Simulation summary

Task: estimate the PBE0-D3(BJ) result for gaseous Sn(OMe)4.
Answer: permanent dipole moment 0.05 D, highest occupied molecular orbital eigenvalue, ε_HOMO -7.98 eV, calculated HOMO–LUMO gap 6.52 eV, zero-point vibrational correction 436.4 kJ/mol, S°(298 K) 518 J/(mol K) and wavenumber of the strongest IR-active mode in the harmonic approximation 1099 cm-1

Task: estimate the RPBE//r2SCAN+rVV10 result for the reaction RuCl2(CO)2* + CO(g) → RuCl2(CO)3* at the added Ru atom (originally bonded to 3 Ru) on Ru(0001) + adatom (1.57 nm² cell) (remark: not checked against measurements; a ligand lies nearer to the terrace than to the adatom; a state may be metastable; its electronic state is in doubt).
Answer: reaction energy ΔE for taking up the ligand -0.97 eV

Task: estimate the DFT-HSE06 result for a vacancy of Ga next to a vacancy of O in InGaZnO4 (P2/m) (with its cations ordered, on the O site with 2 Ga + 2 Zn neighbours at a mean 1.99 Å, net spin 2 μB at charge +1 and 1 μB at charge 0) (remark: one charge is never the lowest (negative U); the carrier changes its orbital on the way; from an extrapolated curve; such barriers missed their lab check, and real ones can be far lower).
Answer: electron capture barrier Eb (classical, CCD, initial charge state q = +1) 0.19 eV

Q: What does r2SCAN with HSE06 band edges give for Ru on Zr's site in ZrO2 (Pca21) (remark: less sure for a partly filled d or f shell; the host's gap may be too narrow)?
A: The E(+1/+2) - E_VBM is 0.96 eV, the E_CBM - E(+1/+2) is 4.53 eV, the E(0/+1) - E_VBM is 2.21 eV, the donor ionization energy (0/+1) is 3.29 eV, the acceptor ionization energy (−1/0) is 2.86 eV and the E_CBM - E(−1/0) is 2.63 eV.

Task: estimate the r2SCAN with spin–orbit coupling result for Rb2Zn5Sb4 (Cmcm, #63) (r2SCAN structure, axes b < a < c) (remark: without dispersion, so weakly bound layers or chains may lie too far apart; its Fermi surface is small, so slight doping could change this greatly; it has a gap, or nearly one, in some functional, so may be no metal).
Answer: (ρ₀λ)_a, constant mean free path 304 ×10⁻¹⁶ Ω m², ρ₀λ product along b (constant mean free path approximation) 419 ×10⁻¹⁶ Ω m², c-axis ρ₀λ figure of merit in the constant-mean-free-path approximation 391 ×10⁻¹⁶ Ω m² and ρ0λ from the directionally averaged conductivity in the constant-mean-free-path approximation 364 ×10⁻¹⁶ Ω m²

Task: estimate the LAK result for NiSi (nickel monosilicide) (Pmmn, #59) (r2SCAN structure, axes a < b < c).
Answer: vF (Fermi-surface average) 7.09 ×10⁵ m/s

Task: estimate the transition-state theory with Eckart tunneling on PW6B95-D3(BJ)//ωB97X-D3(BJ) result for the gas-phase abstraction Cu(acac)2 + OH → Cu(CH3C(O)CHC(CH2)O)(acac) + H2O (acac: acetylacetonate) (remark: not checked against measurements).
Answer: log₁₀ of the second-order rate constant (cm³ molecule⁻¹ s⁻¹) in the infinite-pressure limit at 100 °C -11.2, log₁₀ of the second-order rate constant (cm³ molecule⁻¹ s⁻¹) in the infinite-pressure limit at 200 °C -11.5, log₁₀ of the second-order rate constant (cm³ molecule⁻¹ s⁻¹) in the infinite-pressure limit at 300 °C -11.7 and log₁₀ of the second-order rate constant (cm³ molecule⁻¹ s⁻¹) in the infinite-pressure limit at 400 °C -11.8

Task: estimate the harmonic transition-state theory on r2SCAN+rVV10//rev-vdW-DF2 result for CpAl(N(CH3)2)(ads) → Al(N(CH3)2)(ads) + Cp(ads) on the Al/Rh-terminated (110) surface of RhAl (remark: the same calculation in rev-vdW-DF2 missed its lab check on barriers; no saddle, and the path may rise further).
Answer: lg(k_fwd/s⁻¹) at 200 °C 13.0, lg(k_fwd/s⁻¹) at 300 °C 13.1, lg(k_fwd/s⁻¹) at 400 °C 13.1 and log10 of the reverse reaction rate per site in s⁻¹ at unit coverages and 300 °C 9.9

Task: estimate the r2SCAN+rVV10 result for the reaction O-[C2H6ClSi]* + Hf(NMe2)4 → O-Hf(NMe2)3* + [C2H6ClSi]NMe2 (Hf(NMe2)4 = tetrakis(dimethylamido)hafnium) at a full inhibitor layer of dichlorodimethylsilane (bound by SiMe2Cl2 + H* → SiC2H6Cl* + HCl; 2.8 per nm²), less one molecule per cell, on a-SiO2 with an OH site density of 4.1 sites/nm² (1.45 nm² cell) (remark: not checked against measurements; one patch of a glass that a learned potential made; the slab has a lower form).
Answer: ΔEr for forming the adsorbed products from the non-interacting reactants -0.63 eV and reaction energy including product desorption, relative to the separated reactants -0.73 eV

Task: estimate the r2SCAN on r2SCAN+rVV10 geometries result for the reaction Hf-N + NH3 → Hf-NH2 + H-N of one molecule with one Hf-N bond in a-Hf2Si2O5N2 (at one 2.38 Å bond picked as typical, with the attacked Hf bonded to 4 O and 2 N, and the leaving N to 2 Si and 2 Hf at angles of 94°, 96° and 141° to the bond) (remark: barely checked against measurements; a learned potential made the glass; other bonds change too; probably about 0.2 eV too low, to judge by coupled cluster on molecules; the search is unsure in glasses with a metal; the highest of 2 saddles).
Answer: barrier height ΔE‡ relative to the infinitely separated molecule and glass 2.16 eV and activation energy Ea from the lowest-energy pre-reaction state at the bond 1.84 eV

Q: What does r2SCAN+rVV10//rev-vdW-DF2 give for the reaction of adsorbed MoOCl4 with adsorbed Si to form adsorbed MoOCl3 and adsorbed SiCl on the Si-terminated (110) facet of Mo5Si3 (remark: this method puts whole depositions too far uphill; a bond is so stretched that an adsorbate may be little more than its pieces)?
A: The energy change of the surface reaction, each species adsorbed on its own is -1.08 eV.

Task: estimate the optB88-vdW//rev-vdW-DF2 result for the reaction Ru(acac)3* → Ru(CH3C(O)CC(CH3)O)(acac)2* + H* on Al-terminated RuAl(100) (acac: acetylacetonate) (remark: this method puts whole depositions too far uphill; close to its periodic image, so may depend on the cell's size).
Answer: energy change of the surface reaction, each species adsorbed on its own -2.63 eV

Q: What does r2SCAN (VASP) give for B on Si's site at the extrinsic stacking fault on (111) in Si (Fd-3m) (charge 0, with its carrier, as in a heavily doped crystal) (remark: not checked against measurements)?
A: The E_seg at the site nearest the fault plane, negative for binding is -0.039 eV.

Task: estimate the DD-r2SCAN result for a Ca_{Al} center in alpha-alumina (R-3c, #167) (net spin 1 μB at charge 0 and 0 μB at charge -1) (remark: such barriers missed their lab check, and real ones can be far lower).
Answer: Marcus barrier height for hole trapping at the defect with charge -1 0.01 eV

Q: What does DFT-HSE06 give for a C_{Hf} center in monoclinic hafnium oxide (P2_1/c, #14) (neutral, C relaxed off the site, like an interstitial beside a vacancy)?
A: The shortest C–Hf distance among the neighbors of C and of its initial site is 2.56 Å, the longitudinal spring constant between carbon and its nearest hafnium atom among the neighbors of its relaxed and initial positions is 8.4 eV/Å², the 5th shortest C···O contact distance among O atoms adjacent to C or to its initial position is 3.10 Å, the C–O stretching force constant for the 5th nearest O among the neighbors of C and of its initial site is -1.0 eV/Å², the 6th shortest C···O contact distance among O atoms adjacent to C or to its initial position is 3.25 Å and the C–O stretching force constant for the 6th nearest O among the neighbors of C and of its initial site is -1.0 eV/Å².

Task: estimate the RPBE ΔSCF on r2SCAN+rVV10 geometries result for an N atom (bonded to 2 H and N) of intact adsorbed N2H4 on clean NiAl(110) surface (coverage 1.08 per nm²) (remark: its lab check passed, but had no case like this).
Answer: N 1s core-electron binding energy (CEBE) from EF on a scale anchored to one measured line 399.78 eV

Task: estimate the rev-vdW-DF2 result for the bond scission of adsorbed BCl2 that gives BCl* and Cl* on rhodium (111) (remark: this method missed its lab check).
Answer: ETS − EIS, with the adsorbed reactant as initial state 0.19 eV

Q: What does r2SCAN+rVV10 give for the α-PbO2 phase of TiO2 with 2 Al substituting for Ti and 2 Cl for O per 8-formula-unit cell (lowest arrangement found, stress-free) (remark: this method missed its lab check; the α-PbO2-type cell is partly reconstructed; these methods wrongly put other TiO2 phases below rutile; the α-PbO2-type cell's phonons weren't tested)?
A: The relative energy (rutile = 0) is -1.2 meV per formula unit.

Task: estimate the r2SCAN+rVV10 result for the etch step *WF4 + *F → WF5(g) (the W is an adatom, and takes F from the terrace) on (110) surface of tungsten carrying 3.5 F per nm² on the terrace (1.13 nm² cell) (remark: the open-shell product is less sure; the reference surface isn't in its lowest form; the surface rearranged as it relaxed).
Answer: ZPE correction to the reaction energy with products fully separated -0.03 eV

Task: estimate the r2SCAN+rVV10 result for a GaN(10-10) slab with 9.1 HCl per nm² adsorbed on its originally bare surface (0.99 nm² cell) (remark: a rebuilt layer, which a real surface needn't reach).
Answer: mean QTAIM (Bader) atomic charge in the starting surface, surface Ga subsequently bonded to 1 added Cl 1.55 e, mean QTAIM (Bader) atomic charge of surface Ga in the modified surface, 1 added Cl attached 1.68 e, starting mean length of the surviving Ga–N back bonds at surface Ga to which 1 added Cl will be bonded 1.867 Å and average backbond length to N after the modification for surface Ga bound to 1 of the added Cl (intact backbonds only) 1.938 Å

Task: estimate the transition-state theory on r2SCAN+rVV10 (no better than guessing on published processes) result for the initial uptake of tricarbonyl(1,3-cyclohexadiene)ruthenium after the inhibitor butanal (100 Pa; a layer with a one-molecule gap in each cell wherever it stays) on bare Ru(0001) against SiOCH (modelled by methylated amorphous SiO2 with 2.8 Si-CH3 and 1.4 OH per nm²) (precursor at 10 Pa) (remark: this method missed its lab check on sticking probabilities; first steps on ideal surfaces, not a film's selectivity; one patch of a glass that a learned potential made; the limits are for a further step that takes 1 s or no time; the slab may have a lower form; this approach missed its lab check on selectivity; uptake on Ru(0001) may be too high).
Answer: lower bound on log10(r_uptake on Ru(0001) / r_uptake on SiOCH) at 150 °C 10.6, lower bound on log10(r_uptake on Ru(0001) / r_uptake on SiOCH) at 250 °C 8.3, lower bound on log10(r_uptake on Ru(0001) / r_uptake on SiOCH) at 350 °C 6.8, upper bound of log_10(r_Ru(0001)/r_SiOCH), r = uptake rate, at 150 °C 11.6, upper bound of log_10(r_Ru(0001)/r_SiOCH), r = uptake rate, at 250 °C 10.3 and upper bound of log_10(r_Ru(0001)/r_SiOCH), r = uptake rate, at 350 °C 8.3

Task: estimate the HSE06-D3(BJ)//r2SCAN+rVV10 with a ωB97M-V cluster correction result for the reaction H2(g) + F* → H* + HF(g) (exchange with a surface group; the two bonds swap partners) at a surface Ge atom on F-covered Ge(111) (1.25 nm² cell) (remark: not checked against measurements; a state may be no true minimum).
Answer: reverse activation energy from the adsorbed products 1.92 eV

Q: What does a collision-limit estimate on ωB97M(2)//PBE0-D3(BJ) give for the gas-phase reaction BCl2(OMe) → BCl(OMe) + Cl (remark: not checked against measurements)?
A: The log10 k∞ (s⁻¹), upper bound, 200 °C is -38.4, the log10 k∞ (s⁻¹), upper bound, 300 °C is -28.7 and the log10 k∞ (s⁻¹), upper bound, 400 °C is -21.9.

Q: What does scalar-relativistic LDA give for an isolated K⁰–Br⁰ atom pair (lowest electronic state found, relative to the separate atoms) (remark: not checked against measurements)?
A: The interatomic potential energy U(r) at r = 1.8 Å is 4.054 eV, the interatomic potential energy U(r) at r = 2 Å is -0.423 eV, the interatomic potential energy U(r) at r = 2.2 Å is -2.738 eV and the interatomic potential energy U(r) at r = 2.4 Å is -3.828 eV.

Q: What does r2SCAN on r2SCAN+rVV10 geometries give for a Br atom (bonded to Ta; Br-Ta 2.48 Å; one of 2 alike) of gaseous tantalum pentabromide (TaBr5) (isolated molecule)?
A: The ground-state Bader charge of Br is -0.47 e and the Br Bader charge (core-hole state, incl. hole charge) is 0.13 e.

Task: estimate the optB88-vdW//rev-vdW-DF2 result for the reaction CH2NH2* → CH2NH* + H* on Si-terminated NiSi2(111) (remark: the same calculation in rev-vdW-DF2 missed its lab check).
Answer: ETS − EIS, with the adsorbed reactant as initial state 1.00 eV

Task: estimate the optB88-vdW//r2SCAN+rVV10 result for bis(ethylcyclopentadienyl)ruthenium adsorbed on a full inhibitor layer of butylamine (bound by BuNH2 → C4H11N*; 1.7 per nm²) on amorphous Si3N4 with 4.3 NH2 and 4.3 NH per nm² (1.16 nm² cell) (remark: not checked against measurements; one patch of a glass that a learned potential made; the reference layer relaxed to a lower form; the slab has a lower form).
Answer: molecular adsorption energy, E(surface + molecule) − E(surface) − E(molecule) -1.37 eV

Q: What does harmonic transition-state theory on optB88-vdW//rev-vdW-DF2 give for the reaction CH3C(CH3)O* → CH3CCH3* + O* on Al-terminated Al3Ti(110) (remark: the same calculation in rev-vdW-DF2 missed its lab check on barriers)?
A: The lg(k_fwd/s⁻¹) at 200 °C is 12.1, the lg(k_fwd/s⁻¹) at 300 °C is 12.3, the lg(k_fwd/s⁻¹) at 400 °C is 12.5, the log10 of the reverse reaction rate per site in s⁻¹ at unit coverages and 300 °C is 0.8 and the log10 of the reaction probability per incident gas molecule at 300 °C is 0.0.

Q: What does ωB97M-V/SMD//B3LYP-D4 with no outer waters give for aqueous [Zn(C2O4)2(H2O)]²⁻ (trigonal bipyramidal, singlet, ligand bound by 4 carboxyl O; ligand, in any protonation state: oxalate)?
A: The WBI_min(Zn–O_carboxyl) is 0.13, the largest Wiberg index of the Zn–O bonds to carboxyl donor atoms is 0.14 and the Zn–OH2 Wiberg bond index is 0.11.

Task: estimate the r2SCAN+rVV10 result for the reaction BH3 → BH2* + H* (dissociative adsorption) on pristine Ir(111) surface (1.02 nm² cell) (remark: not checked against measurements).
Answer: E_ads before reaction (negative = bound) -2.96 eV

Q: What does DFT-HSE06 give for the Vac_{O}–Vac_{Mg} center in periclase (magnesium oxide) (in its lowest form at each charge) (remark: not checked against measurements)?
A: The lowest principal value of the force dipole tensor at defect charge q = 0 (positive when it dilates the crystal) is 0.6 eV, the intermediate principal elastic dipole component, charge 0 (sign convention: positive = expansive) is 6.0 eV and the P1 in the 0 charge state (elastic dipole principal values ordered P1 ≥ P2 ≥ P3, positive for dilatation of the crystal) is 6.0 eV.

Task: estimate the HSE06-D3(BJ) on r2SCAN+rVV10 geometries result for a parallel bilayer of HfS2 on ZrS2 in AbC CaB stacking (sites lettered from the bottom, anions in capitals, strained to a common lattice) (remark: not checked against measurements; sensitive to the layer spacing, which this method didn't relax).
Answer: bilayer energy minus that of the AbC AbC stacking sequence 114.05 meV per unit cell